Calculated properties

formula & space group & case & theory & remark & result & experiment \\
\hline
ordered W$_{0.5}$Mo$_{0.5}$Te$_2$ & P$\bar{3}$m1, no. 164 & As$_{\mathrm{Te}}$ (site 3 of 4), substitution level 1/24 & rVV10 & - & unit-cell edge length a 3.595 angstrom; unit cell dimension c 28.18 angstrom; ⟨d⟩ from the doped site to its 3 NNs 2.566 angstrom; volumetric strain based on volume per atom -1.212 % & - \\
HfZrN2 & P4/nmm & - & DFT-PBE & - & D(E) averaged from about 0.4 eV below to about 0.4 eV above E$_F$ 0.306 states/eV per atom & - \\
low cristobalite (silicon(IV) oxide) & - & - & PBE0@PBE & - & calculated max. energy gap near E$_F$ 8.295 eV; calculated E$_{gap}$ (HOMO-LUMO) 8.295 eV & SiO2 (quartz, P3121): band gap 9.0 eV (approximate) \\
AuCr2GaO4 & C2/m & Rh substituting for Cr, under -1% of biaxial strain in the (001) plane (on the ordered crystal's own axes), 12.5% Rh & optB88-vdW & not the ground state & D(E) averaged from about 0.4 eV below to about 0.4 eV above E$_F$ 0.205 states/eV per atom; spin polarization P close to the Fermi level 20.38 %; M$_{tot}$ per cell 20.09 μ_B; maximum local spin moment 2.645 μ_B & - \\